Relaxed structures from a DFT study of these cases:
- the reaction Cd(Me2amd)* + F* + H(Me2amd)(g) → Cd(Me2amd)2* + HF(g) (Me2amd = N,N'-dimethylacetamidinate) at a top Cd atom (originally bonded to 7 F) on CdF2(111)
- the reaction Cd(Me2amd)2* → Cd vacancy + Cd(Me2amd)2(g) (Me2amd = N,N'-dimethylacetamidinate) at a top Cd atom (originally bonded to 7 F) on CdF2(111)
- the reaction Cd* + 2 F* → Cd vacancy + CdF2(g) at a top Cd atom (originally bonded to 7 F) on CdF2(111)
- the reaction Cd* + 2 F* + 2 H(Me2amd)(g) → Cd vacancy + Cd(Me2amd)2(g) + 2 HF(g) (Me2amd = N,N'-dimethylacetamidinate) at a top Cd atom (originally bonded to 7 F) on CdF2(111)
- the etch reaction CdF2(s) + 2 H(Me2amd)(g) → Cd(Me2amd)2(g) + 2 HF(g) (Me2amd = N,N'-dimethylacetamidinate) of bulk CdF2 (Fm-3m)
- a top Cd atom (originally bonded to 7 F) carrying 1 Me2amd (the surface has 1 F fewer; Me2amd = N,N'-dimethylacetamidinate) on CdF2(111)
- a top Cd atom (originally bonded to 7 F) carrying 2 Me2amd (the surface has 2 F fewer; Me2amd = N,N'-dimethylacetamidinate) on CdF2(111)

They can include metastable forms and reference structures, such as a clean host or a free molecule. Learned potentials proposed many of the starting structures, and made any amorphous part.

A slab (C8Cd36F70H18N4), relaxed in r2SCAN+rVV10 with the first 24 atoms held:
136
Lattice="13.1402 0 0 6.5701 11.3798 0 0 0 27.5" pbc="T T F"
F 0 -0.001 6.001
F 6.57 0 6.001
F 3.285 1.897 6.001
F 9.856 1.896 6
F 6.569 3.794 6.001
F 13.14 3.795 6.001
F 3.284 5.689 6.001
F 9.854 5.689 6.001
F 6.571 7.588 6.001
F 13.14 7.586 6.001
F 9.855 9.484 6
F 16.425 9.484 6.001
Cd 2.191 0 6.79
Cd 8.761 0 6.79
Cd 5.476 1.897 6.79
Cd 12.045 1.897 6.79
Cd 2.19 3.793 6.79
Cd 8.761 3.793 6.791
Cd 5.476 5.689 6.791
Cd 12.046 5.69 6.79
Cd 8.76 7.586 6.79
Cd 15.331 7.586 6.79
Cd 5.476 9.483 6.79
Cd 12.046 9.483 6.789
F 4.39 0.003 7.549
F 17.518 11.369 7.545
F 7.671 1.88 7.574
F 14.236 1.918 7.554
F 4.397 3.784 7.593
F 10.952 3.81 7.565
F 7.654 5.692 7.569
F 14.234 5.691 7.57
F 4.374 7.571 7.57
F 10.927 7.592 7.554
F 7.668 9.486 7.568
F 14.249 9.479 7.584
F 2.2 0.047 9.088
F 5.509 1.871 9.145
F 12.026 1.901 9.078
F 2.23 3.827 9.131
F 8.757 3.789 9.103
F 5.458 5.686 9.136
F 12.053 5.719 9.116
F 8.681 7.58 9.143
F 15.339 7.562 9.128
F 5.453 9.439 9.104
F 12.06 9.495 9.097
F 15.36 11.366 9.147
Cd 10.965 0.01 9.841
Cd 10.936 7.618 9.825
Cd 4.398 0.009 9.859
Cd 1.108 1.908 9.868
Cd 7.68 1.895 9.913
Cd 10.974 3.814 9.899
Cd 7.63 5.677 9.9
Cd 14.231 5.677 9.912
Cd 17.485 7.538 9.928
Cd 14.263 9.443 9.926
Cd 7.622 9.478 9.887
Cd 4.4 3.822 9.969
F 13.134 3.741 10.636
F 9.838 5.681 10.617
F 9.806 9.548 10.586
F 19.694 11.376 10.578
F 3.33 1.94 10.681
F 9.881 1.958 10.678
F 6.592 3.779 10.696
F 13.156 7.626 10.687
F 16.467 9.431 10.699
F 13.225 11.286 10.718
F 16.417 5.718 10.814
F 6.41 7.568 10.811
F 10.904 7.702 12.025
F 10.983 0.055 12.127
F 1.078 1.818 12.145
F 11.012 11.375 12.148
F 7.678 1.87 12.222
F 14.083 5.623 12.159
F 7.644 5.695 12.195
F 7.59 9.512 12.162
F 4.514 3.89 12.321
F 11.06 3.92 12.296
F 14.39 9.305 12.428
F 17.333 7.517 12.663
Cd 0.046 -0.001 12.945
Cd 9.788 5.774 12.89
Cd 9.85 9.522 12.926
Cd 3.414 1.819 12.963
Cd 9.901 1.946 12.966
Cd 12.952 7.535 13.038
Cd 16.545 9.637 12.963
Cd 13.21 11.344 13.008
Cd 13.217 3.69 13.074
Cd 6.614 3.81 13.125
Cd 6.516 7.561 13.129
Cd 16.174 5.567 13.229
F 2.266 3.473 13.705
F 8.712 7.765 13.672
F 8.834 0.029 13.812
F 5.551 1.829 13.839
F 12.024 1.784 13.793
F 8.816 3.728 13.751
F 12.038 9.567 13.77
F 18.627 9.568 13.84
F 8.813 11.361 13.766
F 11.316 6.46 14.185
N 14.468 6.718 14.617
N 6.387 5.727 14.744
H 8.485 5.785 14.73
H 16.064 8.062 14.697
N 13.21 4.795 15.063
N 4.144 5.233 15.194
C 15.15 7.844 15.267
H 14.553 8.763 15.323
C 7.681 5.835 15.446
C 13.626 5.983 15.415
H 12.145 3.092 15.621
C 5.348 5.524 15.609
H 15.513 4.26 15.696
H 11.257 4.606 15.844
C 12.244 4.131 15.929
H 7.809 6.784 15.974
H 7.841 5.009 16.143
C 3.211 4.727 16.199
H 15.503 7.611 16.276
C 13.127 6.587 16.706
H 3.682 3.973 16.836
H 12.05 6.444 16.767
H 13.33 7.651 16.77
H 15.957 5.516 16.852
H 12.54 4.142 16.982
C 5.611 5.604 17.099
H 6.358 6.358 17.329
H 5.984 4.65 17.482
H 4.701 5.842 17.642
H 13.579 6.097 17.574

A slab (C8Cd36F70H18N4), relaxed in r2SCAN+rVV10 with the first 24 atoms held:
136
Lattice="13.1402 0 0 6.5701 11.3798 0 0 0 27.5" pbc="T T F"
F 0 -0.001 6.001
F 6.57 0 6.001
F 3.285 1.897 6.001
F 9.856 1.896 6
F 6.569 3.794 6.001
F 13.14 3.795 6.001
F 3.284 5.689 6.001
F 9.854 5.689 6.001
F 6.571 7.588 6.001
F 13.14 7.586 6.001
F 9.855 9.484 6
F 16.425 9.484 6.001
Cd 2.191 0 6.79
Cd 8.761 0 6.79
Cd 5.476 1.897 6.79
Cd 12.045 1.897 6.79
Cd 2.19 3.793 6.79
Cd 8.761 3.793 6.791
Cd 5.476 5.689 6.791
Cd 12.046 5.69 6.79
Cd 8.76 7.586 6.79
Cd 15.331 7.586 6.79
Cd 5.476 9.483 6.79
Cd 12.046 9.483 6.789
F 4.389 0.003 7.549
F 17.518 11.37 7.546
F 7.671 1.88 7.573
F 14.236 1.918 7.554
F 4.397 3.784 7.593
F 10.952 3.81 7.564
F 7.654 5.692 7.569
F 14.234 5.691 7.57
F 4.374 7.571 7.57
F 10.927 7.592 7.554
F 7.668 9.486 7.568
F 14.249 9.479 7.584
F 2.2 0.048 9.089
F 5.509 1.871 9.144
F 12.026 1.901 9.078
F 2.23 3.826 9.131
F 8.757 3.789 9.103
F 5.458 5.686 9.136
F 12.053 5.719 9.116
F 8.681 7.58 9.143
F 15.34 7.562 9.128
F 5.453 9.439 9.104
F 12.06 9.495 9.097
F 15.359 11.366 9.146
Cd 10.965 0.01 9.841
Cd 10.937 7.619 9.825
Cd 4.397 0.009 9.86
Cd 1.109 1.908 9.868
Cd 7.68 1.895 9.912
Cd 10.974 3.814 9.899
Cd 7.63 5.677 9.899
Cd 14.232 5.677 9.912
Cd 17.485 7.539 9.928
Cd 14.263 9.443 9.926
Cd 7.621 9.478 9.887
Cd 4.4 3.822 9.969
F 13.135 3.741 10.637
F 9.838 5.681 10.616
F 9.805 9.549 10.586
F 19.695 11.376 10.579
F 3.33 1.94 10.681
F 9.881 1.958 10.678
F 6.592 3.779 10.696
F 13.156 7.626 10.687
F 16.467 9.432 10.699
F 13.224 11.286 10.718
F 16.418 5.718 10.814
F 6.41 7.568 10.811
F 10.904 7.704 12.024
F 10.983 0.056 12.128
F 1.079 1.819 12.146
F 11.011 11.375 12.149
F 7.679 1.871 12.222
F 14.085 5.623 12.159
F 7.644 5.694 12.194
F 7.59 9.512 12.163
F 4.514 3.89 12.321
F 11.06 3.921 12.297
F 14.39 9.306 12.428
F 17.332 7.517 12.661
Cd 0.046 0 12.946
Cd 9.788 5.774 12.889
Cd 9.85 9.522 12.927
Cd 3.414 1.82 12.963
Cd 9.901 1.945 12.967
Cd 12.952 7.536 13.038
Cd 16.546 9.637 12.963
Cd 13.21 11.345 13.008
Cd 13.218 3.691 13.075
Cd 6.615 3.81 13.124
Cd 6.515 7.561 13.13
Cd 16.173 5.568 13.229
F 2.267 3.473 13.709
F 8.712 7.764 13.671
F 8.834 0.031 13.812
F 5.552 1.83 13.839
F 12.025 1.785 13.794
F 8.817 3.727 13.751
F 12.038 9.568 13.771
F 18.626 9.568 13.84
F 8.813 11.361 13.766
F 11.316 6.461 14.184
N 14.467 6.72 14.616
N 6.387 5.728 14.743
H 8.485 5.776 14.73
H 16.064 8.062 14.696
N 13.209 4.797 15.063
N 4.144 5.238 15.194
C 15.151 7.845 15.266
H 14.554 8.764 15.324
C 7.681 5.835 15.445
C 13.626 5.984 15.415
H 12.143 3.094 15.62
C 5.347 5.531 15.608
H 15.512 4.27 15.701
H 11.255 4.609 15.842
C 12.241 4.134 15.928
H 7.813 6.785 15.969
H 7.836 5.01 16.145
C 3.211 4.737 16.202
H 15.505 7.61 16.275
C 13.127 6.588 16.706
H 3.681 3.984 16.84
H 12.048 6.451 16.764
H 13.335 7.651 16.774
H 15.959 5.528 16.854
H 12.537 4.145 16.981
C 5.608 5.619 17.099
H 6.364 6.365 17.326
H 5.968 4.663 17.489
H 4.7 5.872 17.636
H 13.572 6.093 17.574

A slab (C8Cd36F70H18N4), relaxed in r2SCAN+rVV10 with the first 24 atoms held:
136
Lattice="13.1402 0 0 6.5701 11.3798 0 0 0 27.5" pbc="T T F"
F 0 -0.001 6.001
F 6.57 0 6.001
F 3.285 1.897 6.001
F 9.856 1.896 6
F 6.569 3.794 6.001
F 13.14 3.795 6.001
F 3.284 5.689 6.001
F 9.854 5.689 6.001
F 6.571 7.588 6.001
F 13.14 7.586 6.001
F 9.855 9.484 6
F 16.425 9.484 6.001
Cd 2.191 0 6.79
Cd 8.761 0 6.79
Cd 5.476 1.897 6.79
Cd 12.045 1.897 6.79
Cd 2.19 3.793 6.79
Cd 8.761 3.793 6.791
Cd 5.476 5.689 6.791
Cd 12.046 5.69 6.79
Cd 8.76 7.586 6.79
Cd 15.331 7.586 6.79
Cd 5.476 9.483 6.79
Cd 12.046 9.483 6.789
F 1.098 1.901 7.55
F 4.387 -0.001 7.558
F 10.953 0.002 7.559
F 7.672 1.892 7.571
F 4.385 3.791 7.579
F 10.946 3.798 7.557
F 7.655 5.691 7.568
F 14.231 5.693 7.581
F 4.378 7.58 7.568
F 10.943 7.589 7.574
F 7.666 9.487 7.561
F 14.24 9.475 7.566
F 2.201 0.003 9.103
F 5.49 1.889 9.123
F 12.044 1.906 9.101
F 2.199 3.804 9.117
F 8.737 3.819 9.113
F 5.465 5.711 9.127
F 12.032 5.698 9.124
F 8.727 7.576 9.124
F 15.357 7.588 9.125
F 5.461 9.46 9.113
F 12.077 9.477 9.112
F 15.337 11.348 9.121
Cd 1.099 1.897 9.844
Cd 10.947 0.002 9.869
Cd 7.652 1.911 9.892
Cd 4.376 3.813 9.914
Cd 10.927 3.809 9.861
Cd 7.629 5.7 9.922
Cd 14.256 5.699 9.917
Cd 10.974 7.583 9.898
Cd 17.505 7.564 9.945
Cd 7.667 9.478 9.874
Cd 14.257 9.458 9.916
Cd 10.976 11.365 9.864
F 3.305 1.892 10.637
F 9.829 1.912 10.614
F 13.133 3.802 10.63
F 9.878 9.464 10.616
F 6.562 11.363 10.617
F 6.537 3.827 10.688
F 3.289 5.691 10.736
F 9.801 5.717 10.686
F 6.521 7.611 10.731
F 13.194 7.578 10.689
F 16.465 9.461 10.725
F 13.189 11.348 10.689
F 1.088 1.871 12.121
F 10.932 0.091 12.171
F 7.622 1.983 12.187
F 10.915 3.796 12.151
F 11.063 7.594 12.189
F 7.745 9.505 12.178
F 10.971 11.334 12.155
F 4.351 3.795 12.253
F 7.553 5.703 12.302
F 14.245 5.67 12.251
F 14.29 9.399 12.297
F 17.456 7.493 12.411
Cd 0.043 0.071 12.933
Cd 3.294 1.838 12.925
Cd 13.1 3.771 12.916
Cd 9.825 1.967 12.951
Cd 9.819 5.711 12.973
Cd 6.594 7.715 13.008
Cd 9.931 9.476 12.954
Cd 16.49 9.605 12.995
Cd 13.168 11.352 12.986
Cd 6.532 3.784 13.079
Cd 13.197 7.548 13.11
Cd 3.278 5.622 13.2
F 15.235 3.634 13.739
F 18.733 9.701 13.735
F 2.231 0.017 13.776
F 8.706 0.195 13.768
F 5.457 1.771 13.758
F 12.048 1.944 13.771
F 8.779 3.827 13.827
F 11.943 5.632 13.752
F 8.949 7.629 13.764
F 12.076 9.496 13.832
N 5.238 4.953 14.729
N 14.996 6.905 14.717
H 3.825 3.412 14.905
H 13.648 5.308 14.861
N 16.113 8.933 15.045
N 6.338 6.987 15.067
C 4.588 3.881 15.515
C 5.947 5.824 15.511
C 14.338 5.839 15.503
C 15.689 7.79 15.502
H 7.054 8.888 15.518
H 16.819 10.843 15.472
H 5.271 3.095 15.844
H 15.033 5.1 15.912
C 7.03 7.899 15.973
C 16.76 9.872 15.958
H 8.066 7.595 16.154
H 17.78 9.564 16.209
H 13.74 6.249 16.323
H 4.074 4.284 16.395
C 6.296 5.429 16.93
C 15.974 7.428 16.943
H 6.516 7.991 16.935
H 16.187 10.004 16.881
H 6.369 4.351 17.037
H 16.07 6.354 17.072
H 7.245 5.87 17.225
H 16.89 7.904 17.283
H 5.536 5.779 17.634
H 15.163 7.761 17.597

A slab (C8Cd36F70H18N4), relaxed in r2SCAN+rVV10 with the first 24 atoms held:
136
Lattice="13.1402 0 0 6.5701 11.3798 0 0 0 27.5" pbc="T T F"
F 0 -0.001 6.001
F 6.57 0 6.001
F 3.285 1.897 6.001
F 9.856 1.896 6
F 6.569 3.794 6.001
F 13.14 3.795 6.001
F 3.284 5.689 6.001
F 9.854 5.689 6.001
F 6.571 7.588 6.001
F 13.14 7.586 6.001
F 9.855 9.484 6
F 16.425 9.484 6.001
Cd 2.191 0 6.79
Cd 8.761 0 6.79
Cd 5.476 1.897 6.79
Cd 12.045 1.897 6.79
Cd 2.19 3.793 6.79
Cd 8.761 3.793 6.791
Cd 5.476 5.689 6.791
Cd 12.046 5.69 6.79
Cd 8.76 7.586 6.79
Cd 15.331 7.586 6.79
Cd 5.476 9.483 6.79
Cd 12.046 9.483 6.789
F 1.097 1.901 7.55
F 10.954 0.002 7.561
F 7.672 1.892 7.574
F 4.385 3.791 7.581
F 10.947 3.797 7.558
F 7.656 5.69 7.567
F 14.231 5.693 7.579
F 4.377 7.581 7.568
F 10.943 7.59 7.571
F 7.667 9.486 7.56
F 14.241 9.475 7.567
F 10.957 11.378 7.557
F 2.199 0.003 9.101
F 5.489 1.889 9.124
F 12.043 1.907 9.103
F 8.74 3.817 9.112
F 15.336 3.806 9.117
F 5.463 5.713 9.125
F 12.031 5.698 9.122
F 8.729 7.576 9.122
F 15.354 7.588 9.126
F 5.463 9.459 9.113
F 12.079 9.475 9.112
F 15.339 11.345 9.123
Cd 14.234 1.9 9.844
Cd 10.945 -0.001 9.874
Cd 7.65 1.916 9.899
Cd 4.378 3.815 9.917
Cd 10.925 3.808 9.864
Cd 7.633 5.696 9.917
Cd 14.254 5.697 9.914
Cd 4.369 7.562 9.945
Cd 10.969 7.582 9.892
Cd 7.669 9.482 9.869
Cd 14.263 9.457 9.921
Cd 10.976 11.367 9.86
F 3.296 1.894 10.629
F 9.828 1.906 10.616
F 13.126 3.809 10.637
F 9.882 9.467 10.614
F 6.56 11.364 10.617
F 6.536 3.836 10.687
F 9.804 5.716 10.689
F 16.425 5.694 10.736
F 6.531 7.61 10.726
F 13.186 7.574 10.688
F 16.472 9.452 10.732
F 13.192 11.346 10.685
F 14.217 1.879 12.121
F 10.971 11.35 12.15
F 10.93 0.08 12.179
F 7.616 2 12.189
F 4.359 3.79 12.249
F 10.9 3.788 12.156
F 11.046 7.593 12.187
F 7.754 9.513 12.171
F 7.565 5.695 12.296
F 14.252 5.665 12.254
F 14.303 9.391 12.302
F 4.332 7.483 12.413
Cd 13.18 0.073 12.933
Cd 3.286 1.85 12.915
Cd 13.085 3.772 12.926
Cd 9.811 1.959 12.954
Cd 9.817 5.7 12.987
Cd 6.645 7.703 12.996
Cd 9.931 9.492 12.951
Cd 16.525 9.567 13.008
Cd 13.177 11.358 12.972
Cd 6.508 3.824 13.111
Cd 13.15 7.548 13.079
Cd 16.37 5.648 13.199
F 2.101 3.63 13.74
F 5.606 9.693 13.734
F 2.231 0.026 13.77
F 8.702 0.184 13.764
F 5.476 1.779 13.751
F 12.041 1.941 13.776
F 8.756 3.827 13.832
F 11.946 5.612 13.758
F 8.956 7.637 13.769
F 12.066 9.516 13.827
N 5.047 5.056 14.716
N 14.809 7.013 14.729
H 4.364 3.081 14.872
H 14.183 5.019 14.904
N 6.246 7.037 15.044
N 16.02 8.983 15.068
C 4.456 3.953 15.505
C 14.207 5.914 15.515
C 5.46 6.104 15.498
C 15.206 8.064 15.511
H 7.547 8.601 15.482
H 17.31 10.55 15.52
H 13.184 6.111 15.844
H 3.461 4.176 15.899
C 6.726 8.07 15.959
C 16.462 10.039 15.974
H 5.948 8.803 16.193
H 15.682 10.786 16.15
H 5.105 3.66 16.337
H 14.812 5.671 16.395
C 4.986 6.187 16.933
H 7.109 7.644 16.89
C 14.685 8.169 16.928
H 16.794 9.641 16.938
H 13.708 7.704 17.026
H 4.026 5.696 17.067
H 4.896 7.225 17.241
H 14.604 9.209 17.229
H 5.697 5.701 17.607
H 15.358 7.672 17.632

A molecule (C8CdH18N4), relaxed in r2SCAN+rVV10:
31
C8CdH18N4
Cd -0.002 0.001 0.001
N -0.454 -1.141 1.873
C -1.461 -1.876 2.597
C 0.775 -0.97 2.34
C 1.247 -1.508 3.658
N 1.586 -0.28 1.547
C 2.95 -0.01 1.922
H -2.375 -1.896 2.003
H -1.716 -1.418 3.562
H -1.178 -2.919 2.787
H 2.03 -2.252 3.498
H 1.689 -0.71 4.256
H 0.444 -1.969 4.228
H 3.531 -0.923 2.112
H 3.031 0.621 2.818
H 3.443 0.522 1.109
N -0.241 -0.242 -2.212
C -0.047 -1.127 -3.333
C -0.78 0.962 -2.341
C -1.231 1.537 -3.652
N -0.902 1.647 -1.211
C -1.461 2.974 -1.194
H 0.399 -2.054 -2.975
H 0.632 -0.716 -4.092
H -0.986 -1.395 -3.837
H -0.765 2.51 -3.818
H -2.311 1.705 -3.634
H -0.996 0.887 -4.491
H -0.856 3.701 -1.755
H -2.481 3.015 -1.603
H -1.513 3.326 -0.165
